CeCo₂P₂ (#139)
functional: PBEsol
atomic volume: 13.8 Å³ per atom

BaO2 (Cmcm)
functional: sX-LDA
theoretical band gap Eg: 3.93 eV

Pb2Sn2HgS5 (Cm)
functional: PBEsol
ΔHf: -0.44 eV atom⁻¹

Cd₆STe₅ (#164)
functional: optB86b-vdW
remark: doubtful
average DOS within approximately ±0.4 eV of the Fermi level: 0.405 states/eV per atom

CaAgSeI (#166)
functional: rVV10
min. optical phonon freq. at Γ (imag. as negative): 29.40 cm^-1

delafossite ScCuO₂ (#166), -2.4% [0001] uniaxial strain
functional: PBEsol
remark: without LO-TO splitting
highest optical phonon frequency at Γ: 721 cm^-1

Ba₂Mg₂SiGe (#26)
functional: PBEsol
ΔHf: -0.47 eV atom⁻¹

ordered Sc₀.₅Al₀.₅N (#123), at 3 GPa
functional: PBEsol
min. optical phonon freq. at Γ (imag. as negative): 202.6 cm^-1